Within LAK on r²SCAN geometries, an O atom (of a hydroxyl; neighbours Ga at 1.82 Å (which has 4 O), In at 2.24 Å (6 O); H at 1.006 Å; 1.01 Å from the defect) at interstitial H (charge -1; as a hydroxyl; nearest metals Ga at 2.4 Å, In at 2.5 Å, In at 2.6 Å, In at 2.8 Å and Ga at 3.0 Å) in InGaZnO<sub>4</sub> (amorphous, low density, 4.75 g/cm³) (remark: such values missed their lab check; a learned potential made the glass; it may ionize in a larger cell; metals trap two of the electrons, and in HSE06 such forms are almost never as stable as charge +1) is found to have a ¹⁷O QCC (C_Q) of 5.30 MHz and a η (EFG) of 0.86.